{"formula": "Cr3Mn3Te8", "sg": "R-3m", "case": "Fe substituting for Mn (6-fold site), 1 in 6", "xc": "HSE06", "M_tot per cell [μ_B]": 45, "max. atomic spin moment m_s [μ_B]": 4.533}